{"formula": "Mg₃Cd₂Zn₃Se₈", "sg": "Cmm2, no. 35", "case": "neutral magnesium-site vacancy (site 2 of 2), supercell of 32 atoms", "xc": "PBE+D3", "remark": "doubtful", "net spin moment of the cell [μB]": 0.111, "largest spin moment on one atom [μB]": 0.016}
{"formula": "BiSbSe₃", "sg": "R3m, no. 160", "case": "two-dimensional crystal, 2 monolayers", "xc": "PBE+D3(BJ)", "mean distance to the nearest neighbour [Å]": 2.862, "height between the outermost atoms [Å]": 16.43, "mean spacing of the layers [Å]": 9.475}
{"formula": "CdZnTe₂", "sg": "R3m, no. 160", "xc": "r²SCAN", "lattice constant a [Å]": 4.471, "lattice constant c [Å]": 22.06}
{"formula": "YGe2NbO8", "sg": "I-4", "case": "In substituting for Ge (site 1 of 2), 1 in 4", "xc": "LDA", "net spin moment of the cell [μB]": 0.999, "largest spin moment on one atom [μB]": 0.081}
{"formula": "W2Mo3", "sg": "C2/m", "case": "(100) surface, 19.2 Å film", "xc": "PBEsol", "density of states within about 0.2 eV of the Fermi level [states/eV per atom]": 0.681}
{"formula": "Cd₃Zn₂S₅(010) surface", "sg": "Cm, no. 8", "case": "5.9 Å thin film", "xc": "PBEsol", "ionization energy [eV]": 5.89}
{"formula": "SnSi₃", "sg": "P2/m, no. 10", "xc": "HSE06@PBE", "computed band gap [eV]": 0.70}
{"formula": "CoIrNi₂Si₄", "sg": "P2₁/m, no. 11", "xc": "PET-OMat-S (machine-learned potential)", "bulk modulus [GPa]": 176}